Calculations on gaseous CF3CH2I (name: 1,1,1-trifluoro-2-iodoethane) with binary-encounter-Bethe (BEB) theory on Hartree-Fock orbitals with an ωB97M-V threshold (remark: not checked against measurements) yield a total electron impact ionisation cross-section at 70 eV of 11.0 Å², a total electron impact ionisation cross-section at 100 eV of 11.0 Å², a total electron impact ionisation cross-section at 200 eV of 9.11 Å², a total electron impact ionisation cross-section at 500 eV of 5.61 Å² and a total electron impact ionisation cross-section at 1000 eV of 3.48 Å².